First-principles data

Formula; Symmetry; Case; experiment; Theory; Result
copper oxide CuO; #156; -; -; r2SCAN; lowest optical phonon at the zone centre (negative if imaginary) 37.93 cm⁻¹
Cs2MoOF5; I4mm; -1.2% biaxial strain in the (001) plane; -; PBEsol0; lowest optical phonon at the zone centre (negative if imaginary) 42.93 cm⁻¹
lead bismuth oxide PbBi2O4; #166; -; -; r²SCAN+rVV10; lowest optical phonon at the zone centre (negative if imaginary) 36.10 cm⁻¹
ScTaO4; I41/a; -; -; r2SCAN; "lowest optical phonon at the zone centre (negative if imaginary) 76.93 cm⁻¹; mean electronic relative permittivity 4.911; long-wavelength refractive index (mean over directions) 2.216; birefringence (extraordinary less ordinary index) -0.106"
Al7As5Sb2; R3m; at 6 GPa; -; r2SCAN; lowest optical phonon at the zone centre (negative if imaginary) 34.24 cm⁻¹
AgRhPdZn; F-43m; -; -; r2SCAN; lowest optical phonon at the zone centre (negative if imaginary) 143.2 cm⁻¹
CsRbLa2O4; P-6m2; -1.5% biaxial strain in the (0001) plane; -; r²SCAN+D3(BJ); "lowest optical phonon at the zone centre (negative if imaginary) 37.69 cm⁻¹; mean electronic relative permittivity 3.727; long-wavelength refractive index (mean over directions) 1.931; birefringence (extraordinary less ordinary index) -0.107"
TiO2; Pna21; +2% uniaxial strain along [010], other dimensions held; "unstrained TiO2 (anatase, I41/amd): refractive index 2.52 (powder, pigment); unstrained TiO2 (rutile, P42/mnm): electronic permittivity 7 (single crystal, direction not clearly stated)"; PBEsol; "lowest optical phonon at the zone centre (negative if imaginary) 56.75 cm⁻¹; mean electronic relative permittivity 3.225; long-wavelength refractive index (mean over directions) 1.796"
Al3P2As; #44; -; -; PBEsol; "lowest optical phonon at the zone centre (negative if imaginary) 106.2 cm⁻¹; mean electronic relative permittivity 8.747; long-wavelength refractive index (mean over directions) 2.958"
ilmenite-type SnCaO3; -; -3% strain along the [11-20] axis, no transverse cell relaxation; -; CAM-B3LYP; lowest optical phonon at the zone centre (negative if imaginary) 163.9 cm⁻¹
HfAuAgZn intermetallic; #216; -; -; r2SCAN; lowest optical phonon at the zone centre (negative if imaginary) 99.61 cm⁻¹
Al2MgGeN4; #121; -; -; PBEsol; "lowest optical phonon at the zone centre (negative if imaginary) 279.4 cm⁻¹; mean electronic relative permittivity 4.900; long-wavelength refractive index (mean over directions) 2.214; birefringence (extraordinary less ordinary index) 0.052"
CdO; Fm-3m; +1.2% biaxial strain in the (001) plane; -; PBEsol; lowest optical phonon at the zone centre (negative if imaginary) 225.2 cm⁻¹
LaCoGa5 intermetallic; #123; -; -; r2SCAN; lowest optical phonon at the zone centre (negative if imaginary) 43.31 cm⁻¹
Cu5Ge; C2/m; -; -; HSE06; lowest optical phonon at the zone centre (negative if imaginary) 109.7 cm⁻¹
Pd4Ni intermetallic; #139; uniaxial [110] strain of -1%; -; MEAM (force field); lowest optical phonon at the zone centre (negative if imaginary) 79.85 cm⁻¹
strontium gold germanide Sr2Au3Ge; #166; +1.5% equibiaxial strain in (0001), other strain components zero; -; MACE-MPA-0 (machine-learned potential); lowest optical phonon at the zone centre (negative if imaginary) -26.48 cm⁻¹
La2Rh3Zn intermetallic; #166; -; -; PET-MAD-S 1.6 (machine-learned potential); lowest optical phonon at the zone centre (negative if imaginary) 64.68 cm⁻¹
Cs2Cu2Cl2IBr; Amm2; +4.5% uniaxial strain along [001], other dimensions held; -; HSE06; lowest optical phonon at the zone centre (negative if imaginary) 34.96 cm⁻¹
ordered Sn0.75Si0.25O2; #115; at a pressure of 2.5 GPa; -; PBEsol; lowest optical phonon at the zone centre (negative if imaginary) -224.2 cm⁻¹
Ru5Ni intermetallic; #187; at a pressure of 10 GPa; -; PBEsol; lowest optical phonon at the zone centre (negative if imaginary) 87.42 cm⁻¹
AgLiHgSiS4; I-4; on the lattice of AgLiHgSiSe4; -; HSE06; lowest optical phonon at the zone centre (negative if imaginary) 35.40 cm⁻¹
moganite (SiO2); C2/c; -; SiO2 (α-quartz, P3121): electronic permittivity 2.4, refractive index 1.5442 (at 589.2 nm); r²SCAN+D3(BJ)-ATM; "lowest optical phonon at the zone centre (negative if imaginary) 68.04 cm⁻¹; mean electronic relative permittivity 2.411; long-wavelength refractive index (mean over directions) 1.553"
NiInSn; Ima2; on the lattice of AgInSn; -; PET-OMat-S (machine-learned potential); lowest optical phonon at the zone centre (negative if imaginary) 27.00 cm⁻¹
MgAu5 intermetallic; #189; -; -; r2SCAN; lowest optical phonon at the zone centre (negative if imaginary) 50.00 cm⁻¹
palladium antimonide PdSb2; #58; uniaxial [010] strain of +2.4%; -; HSE06; lowest optical phonon at the zone centre (negative if imaginary) 69.69 cm⁻¹
Be2ZnHgS4; P-42m; -; -; PET-OMAD-S (machine-learned potential); lowest optical phonon at the zone centre (negative if imaginary) 67.85 cm⁻¹
BaPt4Cd intermetallic; #216; -; -; HSE06; lowest optical phonon at the zone centre (negative if imaginary) 64.59 cm⁻¹
CuPS3; #136; at a pressure of 4 GPa; -; r2SCAN; "lowest optical phonon at the zone centre (negative if imaginary) 46.80 cm⁻¹; mean electronic relative permittivity 7.204; long-wavelength refractive index (mean over directions) 2.684"
AlB3PAs3; #6; -; -; HSE06; lowest optical phonon at the zone centre (negative if imaginary) 64.91 cm⁻¹
gallium vanadium oxide Ga3VO7; #160; -; -; GFN1-xTB (tight binding); lowest optical phonon at the zone centre (negative if imaginary) 67.86 cm⁻¹
hafnium aluminum nitride Hf5AlN4; #87; at a pressure of 6 GPa; -; PET-MAD-S 1.6 (machine-learned potential); lowest optical phonon at the zone centre (negative if imaginary) 65.57 cm⁻¹